Task: estimate the EAM (force field) result for rhombohedral CoNi4 in R-3m.
Answer: second-order elastic constant C11 229.6 GPa, second-order elastic constant C12 177.5 GPa, second-order elastic constant C13 95.15 GPa, second-order elastic constant C33 345.8 GPa and second-order elastic constant C44 24.18 GPa

Task: estimate the MACE-MPA-0 (machine-learned potential) result for hexagonal Ta4Ni3 in P6/mmm.
Answer: B0 214 GPa

Task: estimate the MACE-MPA-0 (machine-learned potential) result for cubic Zn6MnO8 in Fm-3m.
Answer: polycrystalline shear modulus in the Voigt-Reuss-Hill approximation 52.83 GPa, Young's modulus (Voigt–Reuss–Hill average) 142.9 GPa, second-order elastic constant C11 209.6 GPa, second-order elastic constant C12 137.3 GPa, second-order elastic constant C44 68.10 GPa and ν_VRH 0.352

Q: What does PET-OMat-S (machine-learned potential) give for monoclinic LaAlSe2 in Cm?
A: The formation enthalpy is -1.38 eV atom⁻¹.

Task: estimate the r2SCAN+rVV10 result for triclinic C18H14O2Se2 in P-1 (remark: doubtful).
Answer: hole eff. mass (directional harmonic avg.) 1.447 m₀

Task: estimate the DFT-PBEsol result for monoclinic Ca2AgBiS4 in P2/m.
Answer: atomic volume 22.1 Å³ per atom

Task: estimate the PET-OMAD-S (machine-learned potential) result for monoclinic Li3NbO4 in P2/c.
Answer: B0 93 GPa

Q: What does LAK give for orthorhombic YScGaN3 in Imm2 (under 5 GPa)?
A: The atomic volume is 11.9 Å³ per atom.

Q: What does rev-vdW-DF2 give for rhombohedral Sb4Se3 in R-3m ((0001) biaxial strain, ε = +1.5%)?
A: The out-of-plane strain normal to (0001) is -1.891 %.

Task: estimate the PET-OMat-S (machine-learned potential) result for tetragonal BaIrRhP2 in I-4m2.
Answer: polycrystalline shear modulus in the Voigt-Reuss-Hill approximation 43.23 GPa, Young's modulus (Voigt–Reuss–Hill average) 111.2 GPa, second-order elastic constant C11 183.2 GPa, second-order elastic constant C12 70.83 GPa, second-order elastic constant C13 50.62 GPa and second-order elastic constant C33 106.3 GPa

Q: What does PBEsol+DMFT give for La2Co2Si in R-3m?
A: The largest long-lived d-shell local moment in the paramagnetic state is 0.120 μ_B, the largest instantaneous d-shell magnetic moment is 1.391 μ_B and the mass enhancement m*/m is 1.160.

Task: estimate the DFT-HSE06 result for sodalite-type Sr4Al6O12Te.
Answer: unit-cell edge length a 9.397 Å, volumetric mass density 3.330 g/cm3 and nearest-neighbor distance averaged over all atoms 1.947 Å

Q: What does DFT-PBEsol give for Nb5Mo in P-3m1?
A: The lowest zone-center optical phonon frequency (negative if imaginary) is 144.5 1/cm.

Task: estimate the DFT-r2SCAN result for trigonal MoRuIrO6 in P-3m1.
Answer: density of electronic states g(E) within roughly 0.4 eV on either side of the Fermi level 0.262 states/eV per atom, degree of spin polarisation around EF -6.60 % and largest single-site spin moment (m_max) 1.781 μ_B

Q: What does r2SCAN+rVV10 give for trigonal ScInN2 in P3m1?
A: The hole eff. mass (directional harmonic avg.) is 0.562 m₀.

Q: What does BLYP+D3 give for orthorhombic Cd3MgS2Te2 in Pmm2 ((100) biaxial strain, ε = -1.6%)?
A: The atomic volume is 28.8 Å³ per atom.

Q: What does DFT-HSE06 give for Ga2Se2Te in I41md (+1.5% biaxial strain in the (001) plane) (remark: doubtful)?
A: The hole eff. mass (directional harmonic avg.) is 0.534 m₀.

Task: estimate the PET-MAD-S 1.6 (machine-learned potential) result for monoclinic Ga3AlN3Sb in Pm.
Answer: B0 67 GPa

Task: estimate the DFT (LDA) result for tetragonal CaNiN in P4/mmm (+1.6% uniaxial strain parallel to [001]).
Answer: density of electronic states g(E) within roughly 0.2 eV on either side of the Fermi level 0.532 states/eV per atom and average band velocity magnitude at EF 4.313 10⁵ m/s

Task: estimate the r2SCAN-L result for tetragonal CaPt2ZnGe in P4/nmm (in the unit cell of CaPt2ZnSi).
Answer: density of electronic states g(E) within roughly 0.2 eV on either side of the Fermi level 0.466 states/eV per atom

Task: estimate the DD-r2SCANH result for tetragonal CS2 in P4_2/mnm (under 2 GPa).
Answer: computed Eg^dir 4.141 eV

Task: estimate the MACE-MPA-0+D3(BJ) (machine-learned potential) result for SrCaP4O8 in Cm (remark: without LO-TO splitting).
Answer: maximum zone-center phonon frequency (no LO-TO splitting) 928 1/cm

Task: estimate the DFT-r2SCAN result for tetragonal SrPdSb3 in I4mm.
Answer: volumetric mass density 6.781 g/cm3, nearest-neighbor distance averaged over all atoms 2.853 Å, unit-cell edge length a 5.279 Å, c-axis length 9.829 Å and average distance from the Sb site to its first coordination shell 2.753 Å

Q: What does DFT-HSE06 give for tetragonal ScPt6Cd in P4/mmm?
A: The second-order elastic constant C33 is 279.7 GPa, the second-order elastic constant C44 is 93.13 GPa, the ν_VRH is 0.343, the longitudinal acoustic velocity (polycrystalline average) is 4.227 km s⁻¹, the aggregate shear-wave velocity VS is 2.066 km s⁻¹ and the θD from the mean sound velocity is 275.3 K.

Q: What does DFT-HSE06 give for Rb2Ag2SnSe4 in C222?
A: The formation enthalpy is -0.72 eV atom⁻¹.

Task: estimate the DFT-PBEsol result for cubic Fe2MnPd in Fm-3m (under 5 GPa) (remark: doubtful).
Answer: unit-cell edge length a 5.775 Å, volumetric mass density 9.416 g/cm3, nearest-neighbor distance averaged over all atoms 2.501 Å, min. Pd–1NN distance 2.501 Å, longest Pd–neighbour distance in the first coordination sphere 2.501 Å and ΔV/V0 -2.724 %

Q: What does r2SCAN+rVV10 give for tetragonal Zr3Te2 in I4/mmm (remark: doubtful: it includes the strain energy of another functional's geometry)?
A: The formation enthalpy is -0.85 eV atom⁻¹.

Task: estimate the optPBE-vdW result for hexagonal Y3PdIn5 in P-62m (+0.75% uniaxial strain parallel to [1-100]).
Answer: density of electronic states g(E) within roughly 0.2 eV on either side of the Fermi level 0.337 states/eV per atom

Task: estimate the rev-vdW-DF2 result for trigonal Ga5Al3Se5S3 in P3m1 (under 4.5 GPa).
Answer: hole eff. mass (directional harmonic avg.) 0.356 m₀

Task: estimate the GFN1-xTB (tight binding) result for MoCo3Si5 in I-4m2.
Answer: lowest zone-center optical phonon frequency (negative if imaginary) 82.34 1/cm

Task: estimate the MACE-MPA-0 (machine-learned potential) result for orthorhombic RuCo5Cu2 in Immm (shear strain of +1.5% between the [001] and [100] directions).
Answer: strain energy per atom 1.011 meV/atom and shearing stress (τ) 1.856 GPa

Task: estimate the HISS result for NiWSe4 in P2/c (+1.5% uniaxial strain along [100]).
Answer: computed band gap 0.00 eV